Computed values

r2SCAN+rVV10 run on bare Cu(111), reaction Hf(NMe2)4 → C8H23HfN4* + H* (by C-H scission; Hf(NMe2)4 = tetrakis(dimethylamido)hafnium) at a full inhibitor layer of pyrrole (bound by pyrrole → C4H4N* + ½ H2; 4.0 per nm²), 1.48 nm² cell (remark: the inhibitors move aside, over an unknown barrier) finished: dTS(C–H), reacting atoms = 1.76 angstrom, dTS(H–Cu), reacting atoms = 1.94 angstrom, dTS(C–Cu), reacting atoms = 3.29 angstrom
r2SCAN+rVV10 run on clean ruthenium (0001) surface, reaction Ru(EtCp)2 → C14H17Ru* + H* (by C-H scission; Ru(EtCp)2 = bis(ethylcyclopentadienyl)ruthenium) at a full inhibitor layer of 1,3-dimethylimidazol-2-ylidene (bound by IMe → C5H7N2* + ½ H2; 3.8 per nm²), lateral cell area: 1.57 nm² finished: dTS(C–H), reacting atoms = 1.69 angstrom, dTS(H–Ru), reacting atoms = 1.73 angstrom, dTS(C–Ru), reacting atoms = 2.42 angstrom
r2SCAN+rVV10 run on clean tungsten (110) surface, reaction Ru(EtCp)2 → C14H17Ru* + H* (by C-H scission; Ru(EtCp)2 = bis(ethylcyclopentadienyl)ruthenium) at a full inhibitor layer of ethanol (bound by EtOH → C2H5O* + ½ H2; 6.7 per nm²), less one molecule per cell,, lateral cell area: 1.48 nm² (remark: the reference layer relaxed to a lower form) finished: dTS(C–H), reacting atoms = 1.57 angstrom, dTS(H–W), reacting atoms = 2.08 angstrom, dTS(C–W), reacting atoms = 2.45 angstrom